| Compound | System | Functional | Remark | Interatomic Cl-Al distance in the activated complex (bond made by the reaction) [Å] | Interatomic Si-F distance in the activated complex (bond made by the reaction) [Å] | Si-Cl separation at the saddle point (bond broken in the reaction) [Å] | Minimum possible magnitude of the TS imaginary frequency [cm⁻¹] |
|---|---|---|---|---|---|---|---|
| (0001) surface of fluorinated α-Al2O3, 10.2 F atoms/nm² | ligand transfer F* + SiCl4 → Cl* + SiFCl3, which hands Cl to a top Al atom (originally bonded to 2 O and 2 F; already with 1 Cl in place of as many F), 1.37 nm² supercell | r2SCAN+rVV10 | the starting surface has a lower form | 2.34 | 1.92 | 2.63 | 129 |